First-principles data

We ran DD-PBE0 on HSE06 geometries on indium replacing zirconium (InZr) in m-zirconium oxide (charge +1, spin 1, about C1 symmetry, nucleus: Zr with 7 O at 2.08 to 2.21 Å, 3.75 Å from the atom with the most spin) (remark: a lower, rearranged state exists) and found that its CQ(⁹¹Zr) is -34.6 MHz and its spin-up minus spin-down electron count in the atom's Voronoi cell is -0.019 electrons.
We ran DD-PBE0 on HSE06 geometries on cobalt replacing hafnium (CoHf) in ordered Hf0.5Zr0.5O2 (space group No. 7) (polar orthorhombic phase, Hf and Zr in alternate (001) planes, charge 0, spin 5/2, about C1 symmetry, nucleus: Zr with 7 O at 2.05 to 2.29 Å, 3.65 Å from the atom with the most spin) (remark: not checked against measurements; a lower, rearranged state exists) and found that its CQ(⁹¹Zr) is 20.9 MHz.